Calculated properties

molecule with the structural formula H₂FSi-OH by B3LYP-D4 (PySCF) → silicon–oxygen bond energy 5.442 eV, F-atom reaction energy -1.179 eV
CF₂ elimination from HF₂Si–CF₃ by OrbMol (a learned potential, on PBE0 structures) → activation barrier 1.131 eV, E_rxn 0.398 eV
a Σ27(552) grain boundary in Mo, second form, with C in hole 1 and C in hole 2 by PET-MAD (a learned potential) → segregation energy per defect -1.53 eV, GB energy 0.749 J/m2, excess free volume 0.352 angstrom
Σ3(112) grain boundary in Mo with substitutional S at the tight site (2-fold supercell) by PET-MAD (a learned potential) → segregation energy per defect -0.778 eV, GB energy 0.0737 J/m2, excess free volume 0.511 angstrom
a (10-13) grain boundary in Ru with C in hole 1 and O for its tight atom by PET-MAD (a learned potential) → segregation energy per defect -0.726 eV, GB energy -0.421 J/m2, excess free volume 0.903 angstrom
oxygen on Nb(110), after 300 L of O2 at 600 K by kinetic Monte Carlo on BEEF-vdW (Quantum ESPRESSO) → oxygen coverage 1 ML
Ir Σ11(113) grain boundary with Cl at interstitial site 1 by PET-MAD (a learned potential) → segregation energy per defect -1.59 eV, GB energy -1.62 J/m2, excess free volume 1.33 angstrom
Cu Σ11(332) grain boundary with O at interstitial site 1 by r²SCAN → segregation energy per defect -1.01 eV, GB energy 0.251 J/m2, excess free volume 0.326 angstrom, RA product 0.4898 fΩ m²
O–Si⁴⁺–O migration pathway for C around site 5 of amorphous SiO₂ sample A (Si–O–Si angles of 119° and 156°) by HSE → formation energy (reference: atom in c-Si) 3.92 eV, ΔE of the hop 0.561 eV
In for Si in plane 1 (site 3, with 2 Mo and 3 Si as neighbours) at a contact of amorphous Mo0.33Si0.67 on Si, sample 2 by r²SCAN (VASP, relaxed, spin orbit: False) → segregation energy relative to the bulk -1.22 eV, electron SBH shift -0.0579 eV, dopant-induced volume change 8.94 Å^3
O/Pt(111) system at an applied strain of +3% by BEEF-vdW (VASP, free layers: 2, layers: 4) → O adsorption energy at 1/4 ML coverage -1.30 eV, differential adsorption energy of oxygen on going from 1/4 to 1/2 monolayer -0.808 eV, E_ads(O) from 1/2 to 1 ML 0.153 eV, work function at 1/4 ML relative to the clean surface 0.22 eV
C hopping along Si⁰-Sn(for Si³⁺)-O at a Si(110)/SiO2 interface, model D (entry 7: Si-Si 2.23 Å, Si-O-Si 127°) by PET-MAD (a learned potential) → ΔE of the hop 2.94 eV, E_m 3.99 eV
O on Pt–Cu–Pt(111) by PET-MAD (a learned potential) → O adsorption energy at 1/4 ML coverage -1.94 eV, differential adsorption energy of oxygen on going from 1/4 to 1/2 monolayer -1.12 eV, E_ads(O) from 1/2 to 1 ML -0.00255 eV, O–surface stretching frequency at 1/4 ML 453 cm-1
Ru (101̄5) grain boundary with S at interstitial site 2, substitutional C at the loose site and substitutional S at the tight site by PET-MAD (a learned potential) → segregation energy per defect -0.683 eV, GB energy 0.683 J/m2, excess free volume 1.47 angstrom
N hopping along Si⁰-Si²⁺-CH2(for O) at a Si(110)/SiO2 interface, model A (entry 70: Si-Si 2.40 Å, Si-O-Si 157°) at +4.4% strain with charge -1 by r²SCAN (VASP, relaxed) → ΔE of the hop 1.05 eV, E_m 2.98 eV
S dopant on the Si site coordinated to 6 Ti and 2 Ge in an amorphous Ti₀.₅₀(Si,Ge)0.50 contact layer on Si₀.₅Ge₀.₅ (site 9 of wide sample 4) by a tunnelling model on r²SCAN (VASP, relaxed) → log10 of the specific contact resistance in Ω cm² -9.00
O₂ on the (0001) face of cobalt with 3/8 of a monolayer of O adatoms at sites neighboring the pair by r²SCAN (VASP) → O₂ dissociation energy barrier ΔE‡ 0.00 eV, E_ads(O₂, dissociative) -2.47 eV, WF before O₂ adsorption 6.15 eV
O₂ on O-precovered 1 ML Re/Os(0001) (1/2 ML O, -4% strain) by PET-MAD (a learned potential, free layers: 2, layers: 4) → O₂ dissociation energy barrier ΔE‡ 0.00 eV, E_ads(O₂, dissociative) -7.41 eV
arsenic replacing silicon at site 4 (surrounded by 1 Ti and 4 Si) in atomic plane 2 of sample 15 of an amorphous Ti₀.₅₀Si₀.₅₀ contact on silicon by r²SCAN → dopant-induced volume change 3.68 Å^3, residual energy E_res after removing the dopant 0.0010 eV, magnitude of the residual volume change after removing the dopant 0.34 Å^3
(202̄3) GB in ruthenium decorated with S in void 1, O in void 2 and another O in place of the tightly packed Ru atom by r²SCAN → segregation energy per defect -1.88 eV, GB energy -1.24 J/m2, excess free volume 1.04 angstrom
In for Ge in plane 3 (site 4, with 1 Ti, 1 Ge and 3 Si as neighbours) at a contact of amorphous Ti0.33(Si,Ge)0.67 on Si0.5Ge0.5, sample 4 by PET-MAD (a learned potential, unrelaxed) → segregation energy relative to the bulk -0.198 eV
B dopant occupying Si site 2 in the film of an a-Ti₀.₅₀(Si,Ge)0.50-on-Si₀.₅Ge₀.₅ contact (coordination 2 Ti + 3 Ge + 2 Si, sample 1) by r²SCAN (VASP, unrelaxed) → segregation energy relative to the bulk -0.799 eV, electron SBH shift 0.0673 eV
O–Si(IV)–O route for oxygen transport in non-crystalline SiO₂ (structure C, around site 60, 131° and 129° Si–O–Si linkages) by HSE06 (VASP, on a learned potential's structure) → formation energy (reference: atom in c-Si) 4.35 eV, ΔE of the hop 0.154 eV
Si hopping along Si¹⁺-Si³⁺-O at a Si(110)/SiO2 interface, model C (entry 55: Si-Si 2.40 Å, Si-O-Si 142°) at -4.0% strain by PET-MAD (a learned potential) → formation energy (reference: atom in c-Si) 3.76 eV, E_m 2.07 eV
(101̄4) ruthenium grain boundary with the atoms at its large-volume site and its small-volume site removed by PET-MAD (a learned potential) → segregation energy per defect -0.78 eV, GB energy 3.23 J/m2, excess free volume 0.827 angstrom
H-doped W Σ3(112) grain boundary (interstitial site 1, 2-fold supercell) by PET-MAD (a learned potential) → segregation energy per defect -0.582 eV, excess free volume 0.125 angstrom
P for Si in plane 1 (site 1, with 4 Si as neighbours) at a contact of amorphous Zr0.50Si0.50 on Si, sample 3 by r²SCAN (VASP, relaxed) → segregation energy relative to the bulk -0.616 eV, electron SBH shift -0.116 eV, dopant-induced volume change 0.776 Å^3
Mo/Pd/Pt(111) surface (one Mo layer) with adsorbed oxygen by r²SCAN (VASP) → O adsorption energy at 1/4 ML coverage -4.29 eV, differential adsorption energy of oxygen on going from 1/4 to 1/2 monolayer -4.28 eV
Ga for Si in the film (site 5, with 6 Ti and 2 Si as neighbours) at a contact of amorphous Ti0.50Si0.50 on Si, sample 6 by HSE06+SOC → segregation energy relative to the bulk -0.633 eV, electron SBH shift 0.013 eV
B-for-Si substitution at plane 5, site 8 (4-fold coordinated by Si) in wide sample 1 of the a-Ti₀.₅₀Si₀.₅₀-on-Si contact by a tunnelling model on r²SCAN (our DFT code, unrelaxed) → log10 of the specific contact resistance in Ω cm² -9.10
Σ17(530) grain boundary in Cu with C in hole 2 and C in hole 3 and S for its tight atom by PET-MAD (a learned potential) → segregation energy per defect -0.423 eV, GB energy 0.361 J/m2, excess free volume 1.07 angstrom
Σ5(210) grain boundary in Cu, second form, with its roomy atom taken out, in a 2-fold cell by PET-MAD (a learned potential) → segregation energy per defect 0.0667 eV, GB energy 1.41 J/m2, excess free volume 0.455 angstrom